Computed values

With r²SCAN, we obtain for orthorhombic Al₉Pd₂Sc₃ (Immm, orthorhombic) an imaginary part of the dielectric constant due to interband transitions at 3 eV of 17 and an imaginary part of the dielectric constant due to interband transitions at 5 eV of 9.0.

Calculations on Cu2Zn3Ga (C2/m) with r²SCAN yield a reflectivity at 450 nm of 65 %, a reflectivity at 550 nm of 65 %, a reflectivity at 633 nm of 63 % and a reflectivity at 650 nm of 62 %.